Formula & Case & Theory & Remark & Radial distance r from the vacancy site to each of the 2 nearest Ge atoms [Å] & Distance of the 3rd closest germanium atom from the vacancy center [Å] \\
\hline
argutite (germanium oxide) & vacancy on the O sublattice, neutral charge state & HSE06 & a lower structure may have been missed; this charge state may not be the stable one & 1.77 & 2.07 \\